We ran r2SCAN+rVV10 on SrMgPd2Ga in I-4m2 and found that its cell volume per atom is 20.6 Å3/atom.